Calculated properties

a-InGaZnO$_{4}$ at a low density of 4.75 g/cm³, O atom (bonded to 1 In and 2 Zn at 1.87 to 2.05 Å), defect-free, quenched sample 2; HSE06 on r2SCAN geometries (remark: such values missed their lab check; a learned potential made the glass); ¹⁷O quadrupolar coupling constant C_Q: 6.45 MHz